DFT results

Compound, Symmetry, System, Method, Remark, Result
BaLaNO, Pmc21, "neutral N interstitial, 32-atom cell", r2SCAN, doubtful: it relaxed to a cell whose proportions differ from the given one's by over 8%, total magnetic moment per cell 1 μB; max. atomic spin moment m_s 0.184 μB
LiBeN, P21/c, -, PBEsol, -, formation energy from the elements -0.92 eV/atom
chalcopyrite silver aluminum disulfide, #122, "point defect Te_Al, 1 in 10", HSE06, -, substitutional energy 5.20 eV
β-nickel diphosphate, -, "point defect v_O× (site 3 of 3), 33-atom cell, from the pure elements", HSE06, not the ground state, formation energy E_f 4.27 eV
Mg₄Se₅Sn, #44, -, PBEsol, -, volume 28.0 Å^3/atom
Mn₃PtRh₂(10-10) surface, #164, 7.4 Å film, vdW-DF2, -, work function 4.25 eV
Fe₅Ni, #12, -, HSE06, not the ground state; doubtful: it includes the strain energy of another functional's geometry, formation energy from the elements 0.33 eV/atom
Ba2Pd2LiAgZn2, Pm, -, HSE06, -, theoretical electronic band gap 0.00 eV
Mn₂NbZr(110) surface, #225, 6.5 Å film, r2SCAN, -, average nearest-neighbor distance ⟨d_NN⟩ 2.668 Å; vertical distance between the film's topmost and bottommost nuclei 5.179 Å; separation of the closest pair of atoms 2.640 Å
Cd₃S₂Se₄Zn₃, #6, "point defect Cl_S (next to 2 Cd and 2 Zn), 1 in 4", r2SCAN, -, cell parameter a 7.173 Å; b-axis length 4.117 Å; unit-cell edge length c 10.20 Å; average distance from the impurity site to the 4 nearest atoms 2.659 Å; per-atom volume change ΔV/V_0 2.437 %
Ag₃Br₆Rb, #1, -, PBEsol, -, formation energy from the elements -0.67 eV/atom
HfTi3N4Se2, Cm, -, HSE06, doubtful: it includes the strain energy of another functional's geometry, formation energy from the elements -1.49 eV/atom